free-standing (112) slab of tetragonal (P42/nmc) HfO₂ with 8 cation layers, both surfaces with 3 × (2 F in place of one O) per 36 Å² cell each, indexed to a 3.6 Å × 3.6 Å × 5.2 Å cell; r2SCAN+rVV10 (remark: not checked against measurements; the film left that phase as it relaxed, and what it became depends on the search); cation interlayer distance d_1,2, counted from the surface and averaged over the two sides of the slab 1.732 Å; cation interlayer distance d_2,3, counted from the surface and averaged over the two sides of the slab 1.964 Å; cation interlayer distance d_3,4, counted from the surface and averaged over the two sides of the slab 1.909 Å; cation interlayer distance d_4,5, counted from the surface and averaged over the two sides of the slab 1.801 Å